Computed values

Cu (Fm-3m), adsorbed atomic B on the (100) surface, unreconstructed, with the step along [011], on the vicinal (9 -1 1) surface with terraces 11.4 Å wide, one B per 7.6 Å of step, with B at the step, bonded to 2 Cu of the step's foot and 2 Cu of the terrace / RPBE on rescaled PBEsol geometries (remark: not checked against measurements) / energy relative to the most stable terrace site: 0.03 eV
hexagonal Ru (P63/mmc, No. 194), adsorbed atomic Si on the (0001) surface, Si at the square-microfacet, close-packed A step of an unreconstructed (01-19) surface (A and B steps alternate, terraces 10.5 Å wide on average), one Si per 8.1 Å of step edge, with 2 Ru neighbours at the step foot, 2 at the step edge and 1 on the terrace / RPBE on rescaled PBEsol geometries (remark: not checked against measurements) / energy relative to the most stable terrace site: -1.05 eV